compound, symmetry, system, method, result
O6 Ru2 Sr1, #162, +0.8% isotropic strain within the (10-10) plane, r2SCAN, energy relative to the unstrained structure 0.590 meV atom⁻¹; mean in-plane stress (negative in compression) 0.937 GPa
Ag2 Se1 Sn1 Te2, #36, -, HSE06, ΔHf -0.24 eV/atom
Ir1 Ta2, #139, lattice fixed to that of Zr2Ir, HSE06, wavenumber of the lowest-lying optical phonon at the Brillouin zone centre (negative if imaginary) -73.12 cm⁻¹
Li4ZrS4, I-42m, -, SevenNet-l3i5 (machine-learned potential), ΔHf -1.34 eV/atom
NbTi2Mo5, I4/mmm, -, PBEsol, wavenumber of the lowest-lying optical phonon at the Brillouin zone centre (negative if imaginary) 175.4 cm⁻¹; phonon-limited in-plane resistivity ρab at room temperature 9.096 μΩ·cm; e-ph resistivity at room temperature (I ∥ c) 8.799 μΩ·cm; λe-ph 0.489; electronic MFP λe (T = 300 K) 7.074 nm
O6 Sr2 Ta1 Tl1, #12, -, MACE-MPA-0 (machine-learned potential), wavenumber of the lowest-lying optical phonon at the Brillouin zone centre (negative if imaginary) 50.58 cm⁻¹
Ag1 Cu1 Zn4, #12, -, PET-OMat-S (machine-learned potential), Voigt–Reuss–Hill shear modulus 18.19 GPa; Young's modulus (Voigt–Reuss–Hill average) 51.18 GPa; Poisson's ratio from the Hill-averaged bulk and shear moduli 0.406; longitudinal sound velocity vl (polycrystalline) 3.756 km/s; S-wave velocity of the polycrystalline material 1.491 km/s; elastic Debye temperature θD 205.6 K
aluminum monotelluride, #166, -, r²SCAN+D3(BJ), mean atomic volume 31.3 Å3/atom
ZrPt2Zn, P4/mmm, -, r²SCAN+SOC, ΔHf -0.75 eV/atom
Al1 Br6 Cs2 Na1, #225, -, r2SCAN, mean atomic volume 32.4 Å3/atom
Al1 Mg2 Sc1, #123, -, HSE06, mean atomic volume 20.6 Å3/atom
ordered Cs0.25Rb0.25Li0.5I, #44, -1% isotropic strain within the (100) plane, r2SCAN, longest Cs–X distance (X = first-shell neighbor) 4.773 Å; relative change in the (100) interplanar spacing 0.767 %